| compound | system | method | remark | ²⁷Al Fermi contact coupling A_iso [MHz] | b(²⁷Al) = (A_∥ − A_iso)/2 [MHz] |
|---|---|---|---|---|---|
| wurtzite aluminum nitride | vacancy-Hf pair (V_N–Hf_Al), charge -1, spin 1/2, about C1 symmetry, nucleus: Al with 3 N at 1.92 to 1.95 Å, 2.76 Å from the atom with the most spin | HSE06 | the isotropic part lacks core polarization | -46.2 | 2.84 |
| theta-aluminum oxide | N-N pair (N_O–N_O), charge +1, spin 1/2, on the O site with 3 Al at a mean 1.79 Å and the O site with 3 Al at a mean 1.79 Å, about C2h symmetry, nucleus: Al with 3 O at 1.73 to 1.76 Å and 1 N at 1.99 Å, 1.99 Å from the atom with the most spin, mean of 4 alike | DD-PBE0 on HSE06 geometries | this charge is never the stable one; the isotropic part lacks core polarization | 47.5 | 7.48 |